Calculated properties

compound, space group, theory, result
RbNaCd3O4, Cm, r2SCAN meta-GGA, field gradient Vzz (Rb) -1.87 ×10²¹ V/m²; field gradient's asymmetry (Rb) 0.96; quadrupole coupling size (Rb) 6.05 MHz; highest NQR line (Rb) 3.46 MHz; field gradient Vzz (Na) 1.75 ×10²¹ V/m²; field gradient's asymmetry (Na) 0.43
MgPt3Ga2, P6/mmm, r2SCAN meta-GGA, plasma frequency 5.98 eV; rms Fermi velocity 10.3 ×10⁵ m/s; resistivity times mean free path 15.0 ×10⁻¹⁶ Ω m²; lowest plasma frequency 3.48 eV; highest plasma frequency 9.12 eV; resistivity times mean free path along best axis 6.92 ×10⁻¹⁶ Ω m²
Au2(SeO3)2(SeO4), Cmc2_1, r2SCAN + SOC, valence spin splitting 9 meV; valence spin splitting coefficient α 0.11 eV Å; conduction spin splitting 5 meV; conduction spin splitting coefficient α 0.26 eV Å
CuGa2AsS2, I-4m2, r2SCAN meta-GGA, shear modulus 40.8 GPa; Young's modulus 105 GPa; Poisson ratio 0.28; density 4.74 g/cm³; hydrostatic bulk modulus 79.6 GPa; universal anisotropy index 0.67